mBEEF gives the neutral point defect V_Pd in Ag₂PdF₅ in P-1, no. 2 (32-atom supercell) (remark: doubtful: the moment doesn't fit the electron count, so bands are partly filled on this k-mesh) a net magnetic moment of the simulation cell (spin only) of 1.234 μ_B and a largest on-site spin moment of 0.241 μ_B. DFT-r2SCAN predicts that the point defect Fe_Ru in Ru₂Y₅O₁₂ in C2/m, no. 12 (1 of 4 replaced) (remark: doubtful: two programs disagree under PBEsol) has a net magnetic moment of the simulation cell (spin only) of 12 μ_B and a largest on-site spin moment of 3.265 μ_B. AM05 predicts that Pd substituting for Mg in MgO2 in Pa-3 (1 in 16) has a net magnetic moment of the simulation cell (spin only) of 1.998 μ_B and a largest on-site spin moment of 1.174 μ_B. DFT (LDA) gives the point defect Bi_Te (site 1 of 5) in Cd₆STe₅ in P3m1, no. 156 (1 of 15 replaced) (remark: doubtful: the moment doesn't fit the electron count, so bands are partly filled on this k-mesh) a net magnetic moment of the simulation cell (spin only) of 0.556 μ_B and a largest on-site spin moment of 0.228 μ_B. DFT-PBEsol predicts that the neutral point defect Sbᵢ in CuEuSb in P6₃/mmc, no. 194 (24-atom supercell) has a net magnetic moment of the simulation cell (spin only) of 55.03 μ_B and a largest on-site spin moment of 6.772 μ_B. DFT-r2SCAN predicts that the point defect Se_O (site 4 of 4) in FeNaSO₄F in P-1, no. 2 (1 of 16 replaced) has a net magnetic moment of the simulation cell (spin only) of 0.000 μ_B and a largest on-site spin moment of 3.509 μ_B. BEEF-vdW gives Zn substituting for V in MgVO3 in Cmcm (25% Zn) a net magnetic moment of the simulation cell (spin only) of 1 μ_B and a largest on-site spin moment of 0.905 μ_B. WC gives the neutral point defect V_I (site 2 of 3) in AgNa₄I₅ in R-3m, no. 166 (30-atom supercell) (remark: doubtful: the moment doesn't fit the electron count, so bands are partly filled on this k-mesh) a net magnetic moment of the simulation cell (spin only) of 0.875 μ_B and a largest on-site spin moment of 0.108 μ_B. DFT (LDA) predicts that the point defect Fe_Zn (site 1 of 3) in Zn₅CdSe₆ in C222, no. 21 (1 of 10 replaced) has a net magnetic moment of the simulation cell (spin only) of 4.028 μ_B and a largest on-site spin moment of 3.101 μ_B. LAK predicts that a neutral Cu-on-In antisite in ScCu2InO4 in R-3m (32-atom cell) (remark: doubtful) has a net magnetic moment of the simulation cell (spin only) of 2 μ_B. r²SCAN+rVV10 predicts that N substituting for O (site 2 of 3) in Mg2CdSn3O6 in P1 (1 in 12) has a net magnetic moment of the simulation cell (spin only) of 1 μ_B and a largest on-site spin moment of 0.302 μ_B. DFT-PBEsol predicts that the neutral point defect V_Cl in MnNaCl₃ in R-3, no. 148 (30-atom supercell) has a net magnetic moment of the simulation cell (spin only) of 29 μ_B and a largest on-site spin moment of 4.211 μ_B. DFT-r2SCAN gives the neutral point defect In_As (site 3 of 5) in AlIn₇As₅Sb₃ in Pm, no. 6 (32-atom supercell) (remark: doubtful) a net magnetic moment of the simulation cell (spin only) of 0.233 μ_B and a largest on-site spin moment of 0.032 μ_B. DFT (LDA) predicts that a neutral Sb vacancy (site 4 of 5) in Al7As2Sb5 in P1 (42-atom cell) (remark: doubtful) has a net magnetic moment of the simulation cell (spin only) of 0.095 μ_B and a largest on-site spin moment of 0.024 μ_B. optB88-vdW gives the point defect Co_Si (site 1 of 2) in FeSi₂ in Cmce, no. 64 (1 of 16 replaced) a net magnetic moment of the simulation cell (spin only) of 2.999 μ_B and a largest on-site spin moment of 1.292 μ_B. DFT-r2SCAN predicts that the neutral point defect V_La in CuLa₂CsSe₄ in Cmcm, no. 63 (32-atom supercell) has a net magnetic moment of the simulation cell (spin only) of 3 μ_B and a largest on-site spin moment of 0.286 μ_B. DFT (LDA) predicts that the point defect Sn_P (site 4 of 5) in Al₂In₄NP₅ in Pm, no. 6 (1 of 10 replaced) (remark: doubtful) has a net magnetic moment of the simulation cell (spin only) of 0.217 μ_B and a largest on-site spin moment of 0.048 μ_B. DFT-PBEsol predicts that the neutral point defect V_Hf in HfAg₂Cs₂Se₄ in C222, no. 21 (36-atom supercell) has a net magnetic moment of the simulation cell (spin only) of 1.932 μ_B and a largest on-site spin moment of 0.257 μ_B. r²SCAN+rVV10 gives the point defect Co_Ga in GaRb₃F₆ in P-1, no. 2 (1 of 4 replaced) a net magnetic moment of the simulation cell (spin only) of 4 μ_B and a largest on-site spin moment of 3.205 μ_B. DFT-r2SCAN predicts that the point defect O_F (2-fold site) in AlKRbF₅ in Pmmm, no. 47 (1 of 20 replaced) has a net magnetic moment of the simulation cell (spin only) of 1 μ_B and a largest on-site spin moment of 0.781 μ_B. DFT-r2SCAN predicts that the point defect Mo_Mg in Al₂MgO₄ spinel in Fd-3m, no. 227 (1 of 8 replaced) (remark: doubtful) has a net magnetic moment of the simulation cell (spin only) of 4 μ_B and a largest on-site spin moment of 2.350 μ_B. rev-vdW-DF2 gives the point defect Fe_Ir in IrTe₆I₃ in R-3c, no. 167 (1 of 4 replaced) a net magnetic moment of the simulation cell (spin only) of 1.014 μ_B and a largest on-site spin moment of 1.236 μ_B. DFT-PBEsol predicts that V substituting for Sn in SrCaSn2O6 in Pmn21 (1 in 8) has a net magnetic moment of the simulation cell (spin only) of 1 μ_B and a largest on-site spin moment of 0.807 μ_B. DFT (LDA) predicts that Bi substituting for S (site 2 of 2) in La2S3 in C2/m (16.7% Bi) has a net magnetic moment of the simulation cell (spin only) of 1 μ_B and a largest on-site spin moment of 0.730 μ_B.